Simulation summary

Calculations on ordered Ba0.5Ca0.5ScF5 [I4/mmm] with r²SCAN yield a Ba-projected ⟨ω_ph⟩ of 88 cm⁻¹, a Ca-projected ⟨ω_ph⟩ of 246 cm⁻¹, a Sc-projected ⟨ω_ph⟩ of 295 cm⁻¹ and a F-projected ⟨ω_ph⟩ of 292 cm⁻¹.
With HSE06+SOC, we obtain for holes in stillwellite-type BaBAsO5 a Seebeck coefficient α for a doping density of 1e+18/cm³ at 900 K of 738 μV K⁻¹, a Seebeck coefficient α for a doping density of 1e+19/cm³ at 900 K of 540 μV K⁻¹, a Seebeck coefficient α for a doping density of 1e+20/cm³ at 900 K of 340 μV K⁻¹ and a Seebeck coefficient α for a doping density of 1e+21/cm³ at 900 K of 130 μV K⁻¹.
With HSE06+SOC, we obtain for mobile electrons in dimagnesium titanate [P4_122] a Seebeck coefficient α for a doping density of 1e+18/cm³ at 600 K of -775 μV K⁻¹, a Seebeck coefficient α for a doping density of 1e+19/cm³ at 600 K of -577 μV K⁻¹, a Seebeck coefficient α for a doping density of 1e+20/cm³ at 600 K of -380 μV K⁻¹ and a Seebeck coefficient α for a doping density of 1e+21/cm³ at 600 K of -191 μV K⁻¹.
With r²SCAN, we obtain for La4Al6O15 [C2/c] a static dielectric constant κ of 16.1.
Calculations on Nb3Sb3O13 [Cm] with r²SCAN yield a powder d_eff of 6.17 pm/V, a max. d_SHG (all polarizations parallel) of 8.64 pm/V and a Miller coefficient of 0.137 pm/V.
Calculations on the bismuth iron indium oxide BiFe2InO6 [R3] (at 600 K) with r²SCAN+U yield a median phonon mean free path for heat conduction of 28 nm, a median group velocity of heat-carrying phonons of 2.8 km s⁻¹ and a median phonon scattering time for heat-carrying modes of 8.8 ps.
With r²SCAN+U, we obtain for NaFeGe2O6 pyroxene a heat capacity per unit mass at constant volume and 298 K of 0.579 kJ/(kg K).
Calculations on AgZn2BO4 [I-42m] (at 300 K) with r²SCAN yield a median phonon mean free path for heat conduction of 41 nm, a median group velocity of heat-carrying phonons of 2.4 km s⁻¹ and a median phonon scattering time for heat-carrying modes of 16 ps.
With r²SCAN, we obtain for SmSF [P4/nmm] (at 300 K) a κ_L of 5.5 W m-1 K-1, a κ_lat without phonon-isotope scattering of 5.6 W m-1 K-1, a phonon thermal conductivity for a grain size of 100 nm of 3.8 W m-1 K-1, a lattice thermal diffusivity α_L of 2.5 mm²/s, a heat capacity at constant volume (C_v) of 2.18 MJ/(m³ K) and a mode-heat-capacity-weighted average anharmonic linewidth as a percentage of frequency of 2.2.
Calculations on holes in Ge3As2P [C2/m] with HSE06+SOC yield a Seebeck coefficient α for a doping density of 1e+18/cm³ at 600 K of 546 μV K⁻¹, a Seebeck coefficient α for a doping density of 1e+19/cm³ at 600 K of 349 μV K⁻¹ and a Seebeck coefficient α for a doping density of 1e+20/cm³ at 600 K of 162 μV K⁻¹.
Calculations on holes in B8O [Cm] with HSE06+SOC yield a Seebeck coefficient α for a doping density of 1e+18/cm³ at 600 K of 521 μV K⁻¹, a Seebeck coefficient α for a doping density of 1e+19/cm³ at 600 K of 325 μV K⁻¹, a Seebeck coefficient α for a doping density of 1e+20/cm³ at 600 K of 155 μV K⁻¹ and a Seebeck coefficient α for a doping density of 1e+21/cm³ at 600 K of 118 μV K⁻¹.
With r²SCAN, we obtain for SrGeN2 [I-42d] (remark: signs depend on the cell's orientation) an ionic contribution to the Pockels coefficient r63 of -1.83 pm/V and an ionic contribution to the Pockels coefficient r41 of -0.94 pm/V.